Relaxed structures from a DFT study of the reaction SiH2I2* → SiHI2* + H* on Ni-terminated δ-Ni2Si(100) (axes b < a < c) precovered with 5.7 CO per nm²

They can include metastable forms and reference structures, such as a clean host or a free molecule. Learned potentials proposed many of the starting structures, and made any amorphous part.

A slab (C6Ni48O6Si24), relaxed in rev-vdW-DF2 with the first 32 atoms held:
84
Lattice="10.2355 0 0 -0.551 10.2207 0 0 0 25" pbc="T T F"
Ni 0.311 1.679 6
Ni 7.85 4.234 6
Ni 5.154 6.789 6
Ni 2.457 9.344 6
Ni 4.737 0.949 6.646
Ni 2.041 3.504 6.646
Ni 9.58 6.059 6.646
Ni 6.883 8.614 6.646
Si 9.008 0.055 6.872
Si 6.311 2.61 6.872
Si 3.615 5.165 6.872
Si 0.918 7.72 6.872
Si 2.542 1.332 7.232
Si -0.155 3.887 7.232
Si 7.384 6.443 7.232
Si 4.687 8.998 7.232
Ni 8.507 2.226 7.459
Ni 5.81 4.782 7.459
Ni 3.114 7.337 7.459
Ni 0.417 9.892 7.459
Ni 6.777 0.401 8.104
Ni 4.081 2.956 8.104
Ni 1.384 5.511 8.104
Ni 8.923 8.067 8.104
Ni 0.762 2.154 8.508
Ni 8.3 4.709 8.508
Ni 5.604 7.264 8.508
Ni 2.907 9.819 8.508
Ni 9.268 0.329 9.154
Ni 6.571 2.884 9.154
Ni 3.874 5.439 9.154
Ni 1.178 7.994 9.154
Si 5.006 1.23 9.301
Si 2.307 3.788 9.3
Si 9.84 6.344 9.32
Si 7.153 8.89 9.321
Si 8.747 2.491 9.734
Si 6.043 5.027 9.745
Si 3.365 7.591 9.735
Si 0.648 10.136 9.795
Ni 2.788 1.593 9.893
Ni 0.096 4.159 9.895
Ni 7.606 6.678 9.907
Ni 4.945 9.263 9.895
Ni 9.327 8.493 10.515
Ni 7.288 0.894 10.677
Ni 4.551 3.453 10.664
Ni 1.849 6.048 10.678
Ni 0.234 1.694 11.079
Ni 7.777 4.165 11.08
Ni 5.09 6.711 11.08
Ni 2.477 9.267 11.081
Ni 4.687 0.896 11.497
Ni 1.99 3.452 11.497
Ni 9.516 5.994 11.529
Ni 6.82 8.548 11.53
Si 6.217 2.501 12.142
Si 3.512 5.065 12.143
Si 2.472 1.259 12.173
Si 10.01 3.833 12.163
Si 7.333 6.389 12.209
Si 0.819 7.618 12.21
Si 4.637 8.925 12.163
Ni 0.356 9.828 12.218
Si 8.361 10.171 12.209
Ni 8.463 2.199 12.633
Ni 5.764 4.732 12.596
Ni 3.09 7.291 12.633
Ni 8.852 7.992 12.859
Ni 6.661 0.288 13.002
Ni 3.966 2.837 12.986
Ni 1.276 5.391 13.002
C 5.954 4.914 14.346
C 8.651 2.427 14.379
C 3.327 7.472 14.379
C 6.376 0.144 14.744
C 3.736 2.61 14.727
C 1.133 5.112 14.745
O 8.756 2.575 15.515
O 6.072 5.021 15.486
O 3.487 7.568 15.514
O 6.173 0.05 15.872
O 3.572 2.454 15.855
O 1.035 4.919 15.875
